Calculated properties

We ran r2SCAN on HSE06 geometries on the Ba–vacancy complex (Ba_Hf–V_O) in monoclinic HfO2 (P21/c, no. 14) (charge +1, spin 1/2, on the O site with 3 Hf at a mean 2.08 Å, about C1 symmetry, nucleus: Hf with 7 O at 2.06 to 2.25 Å, 3.39 Å from the atom with the most spin) (remark: this charge is never the stable one; the isotropic part lacks core polarization) and found that its ¹⁷⁷Hf Fermi contact hyperfine interaction is -6.38 MHz and its ¹⁷⁷Hf dipolar HFC A_dip (A∥ = A_iso + 2A_dip) is -0.13 MHz.